ThFe2SiC [Cmcm] | DFT-r2SCAN | volume: 14.9 Å³ per atom